Computed values

CaMn2Sb2 (P-3m1), at 2 GPa by PBE -> ΔV/V -4.175 %
Ir3La (R-3m, rhombohedral), at 16 GPa by r2SCAN -> ΔV/V -6.528 %
AgAl12CuIr2 (P3m1, trigonal), at 15 GPa by r2SCAN -> ΔV/V -11.31 %
Cu2SSe (P-6m2, hexagonal), at 9 GPa by PBE -> ΔV/V -9.547 %